First-principles data

Crystal, Symmetry, System, Theory, Result
CuGaOS(110) surface, "P2₁/c, monoclinic", 8.9 Å thick film, HSEsol, ionization energy 6.1 eV
Ba₂Sr₃Ga₅Sn, "P6̄m2, hexagonal", "neutral hydrogen interstitial (Hᵢ), 33-atom supercell", GGA-PBEsol, density of electronic states g(E) within roughly 0.4 eV on either side of the Fermi level 0.370 states/eV per atom